Simulation summary

SevenNet-0 (machine-learned potential) gives orthorhombic SrPbHf₂O₆ (space group Amm2, orthorhombic) a compression modulus of 131 GPa.

optB88-vdW gives hcp Re (space group P63/mmc) (at 2.5 GPa) a near-Fermi-level density of states (DOS, window half-width ≈ 0.2 eV) of 0.875 states/eV per atom and an average electron speed at the Fermi level of 5.555 10⁵ m/s.